1. hexagonal β-CuSCN: r²SCAN static dielectric constant 5
2. RbMoOCl5 (#44): HSE06 computed least direct gap 1.40 eV
3. calcium phosphide CaP (#225), wavelength: 800, thickness: 10: PBEsol, from the optical spectrum plasma energy of the free electrons 4.39 eV
4. Pt2BiSb (P-6m2): r²SCAN, from the optical spectrum plasma energy of the free electrons 6.83 eV
5. thallium manganese selenide TlMnSe2 (#119): r²SCAN spin polarisation of the current 100 %, lowest plasma frequency of any direction 2.19 eV, highest plasma frequency of any direction 3.00 eV, resistivity times mean free path 28.4 10⁻¹⁶ Ω m², resistivity times mean free path, along the best axis 24.4 10⁻¹⁶ Ω m², resistivity times mean free path, along the worst axis 42.1 10⁻¹⁶ Ω m²
6. half-Heusler TiRhSb: r²SCAN (remark: without LO-TO splitting) highest zone-center phonon 230 cm-1
7. Zr-Ir compound Zr2Ir (#140), wavelength: 633, thickness: 10: r²SCAN least plasma energy over polarisations 3.77 eV, ratio of the second-greatest to the greatest of the three principal plasma energies 1, reflectance at 633 nm 57 %, plasmonic quality −ε1/ε2 at 633 nm 0.02, lightness L* 79, redness a* 0.00
8. K3SrB5O10 (#2): r²SCAN+rVV10 magnetic moment 0.0 μB/atom